First-principles data

gas-phase dissociative ionization e⁻ + Ru(CO)(CNMe) → Ru(CO) + CNMe⁺ + 2 e⁻, CNMe: methyl isocyanide by PBE0-D3(BJ)//ωB97X-D3(BJ) (remark: not checked against measurements; a ground state's spin is unsure) -> thermochemical reaction threshold ΔE(0 K) 13.03 eV
(101) surface of tetragonal (P42/nmc) ZrO2, indexed on the primitive cell, with water at a chemical potential of -1.5 eV from a free molecule's energy at 0 K, lowest termination found by r2SCAN+rVV10 (remark: not checked against measurements) -> water coverage 2.2 H2O per nm²
loss of H⁺ from [Zn(H3SiO4)(H2O)5]⁺ to give [Zn(H3SiO4)(OH)(H2O)4] in water, ligand, in any protonation state: silicate by ωB97M-V/SMD//B3LYP-D4 with 12 explicit outer waters (remark: this method missed its lab check; the method's mean absolute error on like measurements is 1.6 log units) -> acid dissociation exponent at 25 °C 8.4, ΔG°_rxn(25 °C) 48.2 kJ/mol
amorphous InGaZnO4 with 6.9 OH per nm², reaction MoO2Cl2 → MoO2Cl* + Cl* at a full inhibitor layer of (dimethylamino)trimethylsilane (bound by SiMe3(NMe2) + H* → SiC3H9* + C2H7N; 3.4 per nm²), less one molecule per cell,, 1.16 nm² cell, gas at 10 Pa by transition-state theory on rev-vdW-DF2//r2SCAN+rVV10 (remark: not checked against measurements; one patch of a glass that a learned potential made; the product can fall back, so it assumes a further step that takes 1 s; the slab has a lower form; with estimated vibrations) -> log₁₀ of the net reaction rate per surface site (s⁻¹) at 250 °C, side reactions ignored 0.0, log₁₀ of the net reaction rate per surface site (s⁻¹) at 400 °C, side reactions ignored -2.9, log₁₀ of the net reaction rate per surface site (s⁻¹) at 550 °C, side reactions ignored -4.7
amorphous multicomponent oxide with In, Ga and Zn cations in a mole ratio of 2:3:1, O atom (bonded to 1 In, 2 Ga and 1 Zn at 1.85 to 2.15 Å), defect-free, melt-quenched sample 1 by LAK on r2SCAN geometries (remark: such values missed their lab check; a learned potential made the glass) -> C_Q(¹⁷O) 2.63 MHz
SF6 on H-terminated Si0.5Ge0.5(100)-(2×1), with one H per dimer atom, molecular adsorbate, areal density 0.82 nm⁻² by ωB97M-V//r2SCAN+rVV10 (remark: not checked against measurements; one random arrangement of the alloy; at best metastable, as a reacted form is lower in r2SCAN+rVV10) -> adsorption energy (negative if bound) -0.27 eV
isolated system of one neutral ruthenium atom and one neutral tin atom, lowest-energy electronic solution found, interaction potential in units of the bare nucleus–nucleus Coulomb energy by scalar-relativistic r2SCAN (remark: not checked against measurements) -> V(r)/[Z₁Z₂e²/(4πε₀r)] at a separation of 0.35 Å 0.0946, V(r)/[Z₁Z₂e²/(4πε₀r)] at a separation of 0.4 Å 0.0743, V(r)/[Z₁Z₂e²/(4πε₀r)] at a separation of 0.45 Å 0.0601, V(r)/[Z₁Z₂e²/(4πε₀r)] at a separation of 0.5 Å 0.0496, V(r)/[Z₁Z₂e²/(4πε₀r)] at a separation of 0.6 Å 0.0340, V(r)/[Z₁Z₂e²/(4πε₀r)] at a separation of 0.7 Å 0.0227
molybdenum (Im-3m), Si impurity on the (110) surface, (5 4 -1) vicinal without reconstruction, 11.5 Å wide terraces separated by steps running along [1-11], Si–Si spacing 8.1 Å parallel to the steps, with respect to Si replacing an outermost-layer Mo atom midway between steps by RPBE on rescaled PBEsol geometries (remark: not checked against measurements) -> site energy for substitution of a step-edge Mo atom -0.24 eV, substitutional site energy at a surface-layer Mo position at the step bottom 0.79 eV, site energy E_site as an adatom attached to the step edge (bulk reference for the extra host Mo atom) 0.16 eV, site energy of the solute adsorbed on the terrace, with a bulk reservoir for the extra molybdenum atom 0.84 eV
chlorine-terminated silicon (111) with one Si-Cl bond per top-layer atom, etch step (*Si)3SiCl + MeOH(g) → (*Si)3Si(OCH3) + HCl(g) (MeOH replacing Cl), 1.15 nm² surface cell by rev-vdW-DF2//r2SCAN+rVV10 (remark: r2SCAN+rVV10 missed its lab check on barriers) -> activation barrier relative to the adsorbed reactants 1.57 eV, transition-state energy minus the sum of the isolated reactant energies 1.38 eV, transition-state energy relative to the adsorbed products 1.49 eV, overall reaction barrier, taken as the greatest climb from any state to a later one on the energy profile including desorption 1.57 eV
surface reaction H2O(ads) + Cl(ads) → HCl(ads) + OH(ads) on Ru(0001) by optB88-vdW//rev-vdW-DF2 (remark: the same calculation in rev-vdW-DF2 missed its lab check; only an estimate, as no saddle converged; the top lies below the separated reactants or products) -> Ea relative to separately adsorbed reactants 1.42 eV
amorphous SiO2 with 4.1 Si-CH3 per nm², Cl atom (bonded to Ta; Cl-Ta 2.25 Å) of intact adsorbed TaCl5, coverage 0.69 per nm² by PBEsol ΔSCF on r2SCAN+rVV10 geometries (remark: its lab check passed, but had no case like this; one small patch, and a learned potential made the glass) -> Cl 2p3/2 XPS peak position on a binding-energy scale zeroed at the adsorbate-free surface's vacuum level and calibrated with one measured line 204.82 eV
MgCl2 (10-14), reaction Mg* + 2 Cl* + HNMe2(g) → Mg vacancy + MgCl(NMe2)(g) + HCl(g) at a top Mg atom (originally bonded to 5 Cl), 1.56 nm² surface cell by rev-vdW-DF2//r2SCAN+rVV10 (remark: r2SCAN+rVV10 missed its lab check on which materials etch) -> overall reaction energy per atom removed 4.58 eV
a-InZnO (In:Zn = 1:2), O vacancy (charge +1; the missing O was bonded to 3 In and 2 Zn; nearest metals Zn at 1.8 Å, In at 2.2 Å, In at 2.4 Å, Zn at 2.5 Å and In at 2.7 Å) by HSE06 on r2SCAN geometries (remark: not checked against measurements; a learned potential made the glass; it may ionize in a larger cell; this form is never the stable one in HSE06) -> root-mean-square width of the entire electron spin resonance spectrum arising from indium, gallium and hydrogen hyperfine interactions 119.6 mT, RMS field spread σB of the whole In, Ga and H EPR hyperfine pattern about its center of gravity (largest single-nucleus contribution excluded) 14.1 mT, participation ratio P of the spin distribution (~160-atom cell, whole cell = 1) 0.076
an O vacancy near the interface of orthorhombic Hf0.5Zr0.5O2(100) on amorphous SiO2, 1.8 Å into the orthorhombic Hf0.5Zr0.5O2 from interface 1, at a site bonded to 2 Hf + 1 Zr, Fermi level at the VBM of orthorhombic Hf0.5Zr0.5O2, against O2 molecules by r2SCAN (remark: one site in one model; the defect moves or rebonds away from this site; not checked against measurements) -> E^f (q = +2) -1.73 eV
Ba-doped Pbcn HfO2 (3.12 cat.% Ba) with compensating O vacancies on 1.56% of O sites, epitaxially strained to the (001) plane of the polar phase at -3% biaxial strain, in its own lowest-energy orientation, single Hf31BaO63 SQS by HSE06 on r2SCAN+rVV10 geometries (remark: not checked against measurements) -> top of the occupied states relative to that of the polar orthorhombic Pca2_1 film, anion-aligned -0.36 eV, CBO with respect to the polar Pca21 film, aligned at the anions -0.44 eV
amorphous Si3N4 with 4.3 NH2 and 4.3 NH per nm², carrying the product of N-H* + Mo(NtBu)2(NMe2)2 → N-Mo(NtBu)2(NMe2)* + HNMe2, H2 adsorbed, 2.33 nm² supercell by transition-state theory on ωB97M-V//r2SCAN+rVV10 (remark: not checked against measurements; one patch of a glass that a learned potential made; the slab has a lower form) -> Arrhenius activation energy for molecular desorption (250 °C) 0.02 eV, base-10 logarithm of the rate constant for desorption of the intact molecule in s⁻¹ at 150 °C 12.6, base-10 logarithm of the rate constant for desorption of the intact molecule in s⁻¹ at 250 °C 12.7, base-10 logarithm of the rate constant for desorption of the intact molecule in s⁻¹ at 350 °C 12.7, base-10 logarithm of the rate constant for desorption of the intact molecule in s⁻¹ at 450 °C 12.7
SiH3(NMe2) adsorbed on hydroxylated bixbyite Y2O3(111), with 3.1 bridging OH per nm², coverage 0.52 per nm², intact by r2SCAN+rVV10 (remark: not checked against measurements) -> adsorption energy (negative if bound) -1.57 eV
InF3 (01-12), reaction In(NMe2)* + 2 F* → In vacancy + InF2(NMe2)(g) at a top In atom (originally bonded to 6 F), 1.17 nm² surface cell by r2SCAN+rVV10 (remark: not checked against measurements) -> energy required for desorption of the etch product 5.18 eV
wurtzite GaN with Zn on 8.33% of the cation sites and Ti on 8.33% of the cation sites, stress-free, one quasi-random Ga40Zn4Ti4N48 cell by r2SCAN+rVV10 (remark: not checked against measurements) -> longitudinal wave velocity along the c axis at constant electric displacement 7.84 km s⁻¹
hydroxylated monoclinic HfO2(-111), with 2.3 terminal OH and 2.3 bridging OH per nm², after replacing 4.6 OH per nm² by Cl, reaction OH(surface) + 1/2 Cl2(g) → Cl(surface) + 1/2 O2(g) + 1/2 H2(g), 1.31 nm² surface cell by rev-vdW-DF2//r2SCAN+rVV10 (remark: not checked against measurements) -> average reaction energy from zero to this coverage 1.32 eV
Ir(acac)3* → Ir(acac)2* + acac* on O-precovered Ir(111) (5.0 O/nm²), 1.61 nm² cell, acac: acetylacetonate by rev-vdW-DF2 (remark: this method missed its lab check on clean surfaces' barriers; any barrier to entering the layer is left out; DFT didn't follow the whole path) -> saddle-point energy with respect to the gaseous reactant -0.42 eV
La substituting for Zr paired with an O vacancy at the 180° domain wall on (010) in polar orthorhombic (Pca2₁) ZrO2, Pbca-type wall reversing the tetragonal pattern but keeping polar-layer registry, q = +1 complex involving a 3-coordinate O site, at (0, 0, 0) and (0.25, -0.25, -0.25) in the paraelectric parent cell, one per 54 Å² of wall, switching path with O going through the cation plane by PBEsol on r2SCAN+rVV10 geometries (remark: not checked against measurements) -> energy barrier for moving the defect-free domain wall over the same wall area 0.650 eV
beta-gallia (C2/m), P dopant on a Ga site, Ga(tet) site, charge state +2, excluding phonon-carrier scattering, isotropic average by r2SCAN + T-matrix and Boltzmann transport (remark: this method missed its lab check on dopants that give free carriers; the defect's scattering is probably a little low) -> κph (T = 300 K, n_def = 1 × 10¹⁷ cm⁻³) 18.7 W m-1 K-1, lattice thermal conductivity at 300 K for a defect concentration of 1 × 10¹⁸ cm⁻³ 18.7 W m-1 K-1, κph (T = 300 K, n_def = 1 × 10¹⁹ cm⁻³) 18.3 W m-1 K-1, kph (300 K, defect conc. 1e20 cm⁻³) 15.6 W m-1 K-1, phonon heat conductivity for 1 × 10²¹ defects per cubic centimeter at 300 K 9.15 W m-1 K-1
aluminum nitride (P63mc), O_N at an (a+c)-type threading mixed dislocation, Burgers vector b = 1/3⟨11-23⟩, ξ ∥ [0001], glide plane (1-100), most stable core structure found, defect spacing of 10.0 Å along the dislocation line by dielectric-dependent r2SCAN hybrid on r2SCAN geometries (remark: the same calculation in r2SCAN missed its lab check in Si; may not be converged with the cell's size) -> defect–dislocation interaction energy at defect charge q = +1, with attraction counted as positive 1.75 eV
Si dangling bond bonded to two C atoms and one N atom near the interface between nitrided SiO2 and 4H-SiC(11-20), interface 1, 0.7 Å inside the 4H-SiC by HSE06 (remark: one site in one model) -> net spin magnetic moment in charge state +1 0.00 Bohr magnetons, d(Si–N), shortest bond of the Si atom, q = +1 1.694 Å, atomic charge of Si in the intrinsic atomic orbital basis, charge state +1 1.30 e
isolated system of one neutral boron atom and one neutral nitrogen atom, lowest electronic state found, classical scattering, repulsive part of the potential, vs. center-of-mass energy by scalar-relativistic ωB97M-V (remark: not checked against measurements) -> transport cross section at 100 eV 1.12 Å², transport cross section at 300 eV 0.501 Å², transport cross section at 1000 eV 0.175 Å², transport cross section at 3000 eV 0.0550 Å²
gas-phase dissociative ionization e⁻ + BCl3(PMe3) → BCl3 + PMe3⁺ + 2 e⁻ by B2GP-PLYP-D3(BJ)//ωB97X-D3(BJ) (remark: not checked against measurements) -> thermochemical reaction threshold ΔE(0 K) 9.02 eV
a shorted capacitor of wurtzite Al0.67Sc0.33N (0001) between Ti-ended TiC(111) electrodes, 8 cation planes thick, ordered alloy with zigzag chains of the rarer cation, rock-salt TiC strained to fit the film, abrupt single-domain model, at the interface that the polarization points away from by r2SCAN+rVV10 (remark: not checked against measurements; the electrode is strained by up to 7.1%) -> distance between the film's outermost cation plane and the first electrode plane 2.54 Å, out-of-plane buckling of the electrode's atomic layer adjacent to the film 0.05 Å, net Bader charge on the half of the electrode adjacent to the interface 4.55 e/nm², mean Bader charge on the outermost nitrogen atoms of the film -2.13 e, furthest extent of the film's nitrogen beyond its last cation layer towards the electrode 0.58 Å
InGaZnO4 (R3m) with Ti on 6.25% of the Zn sites (7.7×10²⁰ cm⁻³), crystal with Ga and Zn in separate layers, periodic array of neutral dopants, at the undoped r2SCAN lattice, no spin-orbit coupling by r2SCAN (remark: not checked against measurements) -> ratio of doped to pristine band group velocity at the Fermi level, with supercell folding corrected for 0.94, unfolded spectral weight at the Fermi level 91 %, Ti contribution to the band at the Fermi level 4.4 %, replaced-atom character of the undoped band at the Fermi surface 0.5 %
the gas-phase dissociative electron attachment e⁻ + TiF(OH)3 → TiF(OH)2 + OH⁻ by ωB97M-V//ωB97X-D3(BJ) (remark: not checked against measurements) -> thermochemical reaction threshold ΔE(0 K) 2.66 eV
gas-phase dissociation SnEtCl → SnEt + Cl by PBE0-D3(BJ)//ωB97X-D3(BJ) (remark: not checked against measurements) -> bond dissociation energy (BDE) at 0 K 3.98 eV
antiparallel bilayer of InSe sliding from AbbA BaaB to AbbA CbbC stacking, registry given bottom first, anions in caps by rev-vdW-DF2 (remark: not checked against measurements; sensitive to the choice of valence shells) -> interlayer binding energy (in AbbA CbbC stacking) 16.12 meV/Å², sliding barrier (out of AbbA CbbC stacking) 24.33 meV per unit cell, sliding barrier per area (out of AbbA CbbC stacking) 1.725 meV/Å², sliding barrier (out of AbbA BaaB stacking) 15.24 meV per unit cell, peak interlayer shear stress (out of AbbA CbbC stacking) 367 MPa